{"formula": "β-Si3N4(0001) with 6.0 F and 6.0 NH per nm²", "case": "etch step (*N)SiF3 + H(g) → *N• + SiHF3(g) (H• breaking the last Si-N back bond, from the Si side; once the site has reacted with 2 HF), 1.50 nm² cell", "xc": "r2SCAN+rVV10", "Si-H distance at the transition state (a bond that the reaction forms) [Å]": 1.55, "Si-N distance at the transition state (a bond that the reaction breaks) [Å]": 1.93}
{"formula": "H-covered GaP(001)-2×2", "case": "reaction Si2H6(g) + H* → SiH3* + SiH4(g) (exchange with a surface group; the molecule's Si atom bonds to the surface group's H atom, and the rest of the molecule stays on the surface) at a surface P atom, one H on each dimer, 1.18 nm² cell", "xc": "r2SCAN+rVV10", "Si-H distance at the transition state (a bond that the reaction forms) [Å]": 1.69, "Si-Si distance at the transition state (a bond that the reaction breaks) [Å]": 2.78, "P-H distance at the transition state (a bond that the reaction breaks) [Å]": 1.87, "lower bound on the transition state's imaginary frequency [cm-1]": 775}